Simulation summary

| compound | theory | volume [Å³ per atom] |
|---|---|---|
| rock-salt radium oxide | HSEsol | 22.6 |